Calculated properties

- ThScRu4 (space group F-43m): r²SCAN bulk modulus B 183 GPa
- KPrSnTe3 (space group P3m1): r2SCAN+rVV10 bulk modulus B 31 GPa